{"compound": "amorphous Mo68Si6Ta26 alloy", "method": "r²SCAN", "remark": "a learned potential made the glass; some cells are partly ordered; not converged", "Seebeck coefficient α (T = 300 K) [uV/K]": 0.1}
{"compound": "a-Ge28Sb5Se43Te24", "method": "r2SCAN+rVV10", "remark": "a learned potential made the glass", "harmonic cV at 100 K [kJ/(kg K)]": 0.198, "harmonic cV at 150 K [kJ/(kg K)]": 0.231, "harmonic cV at 200 K [kJ/(kg K)]": 0.248, "harmonic cV at 250 K [kJ/(kg K)]": 0.256, "harmonic cV at 300 K [kJ/(kg K)]": 0.261, "harmonic cV at 400 K [kJ/(kg K)]": 0.267}
{"compound": "a-Si0.59Al0.25La0.16OxNy (N/(N+O) = 0.27)", "method": "r2SCAN+rVV10", "remark": "a learned potential made the glass", "harmonic cV at 100 K [kJ/(kg K)]": 0.200, "harmonic cV at 150 K [kJ/(kg K)]": 0.320, "harmonic cV at 200 K [kJ/(kg K)]": 0.422, "harmonic cV at 250 K [kJ/(kg K)]": 0.507, "harmonic cV at 300 K [kJ/(kg K)]": 0.577, "harmonic cV at 400 K [kJ/(kg K)]": 0.680}
{"compound": "a-Ge23S26Se40Si11", "method": "r2SCAN+rVV10", "remark": "a learned potential made the glass", "dens. [g cm⁻³]": 3.364, "elastic modulus (E) [GPa]": 14.113, "CN_avg": 2.673, "mean bond length ⟨d⟩ [Å]": 2.293, "formation energy relative to the pure elements [eV atom⁻¹]": -0.320}